When silver gallium ditelluride in No. 122 is calculated with optB88-vdW (remark: doubtful: the pseudopotential, basis or grid may have caused an error; without LO-TO splitting), the top optical phonon is 228 cm⁻¹. We ran r²SCAN on SrThCl6 (strontium thorium chloride) in No. 148 (+1.5% shear strain between [11-20] and [0001]) and found that its static permittivity is 7.1. When AlSBr in No. 12 is calculated with LDA (remark: doubtful: it includes the strain energy of another functional's geometry), the energy of formation is -1.26 eV per atom. We ran r2SCAN+rVV10 on vanadium aluminium carbide in No. 160 and found that its volume is 11.8 Å³ per atom.